InGaZnO4 in the amorphous phase, Zn atom (bonded to 4 O; 3.13 Å from the defect) at an O vacancy (charge +2; the missing O was bonded to 2 Ga and 1 Zn; nearest metals Ga at 1.6 Å, Zn at 1.9 Å, Zn at 2.5 Å, Ga at 2.8 Å and Zn at 3.1 Å) by r2SCAN meta-GGA (remark: such values missed their lab check; a learned potential made the glass; includes a lasting rearrangement of the glass) => QCC C_Q for Zn-67 -9.0 MHz, electric-field-gradient (EFG) asymmetry η 0.16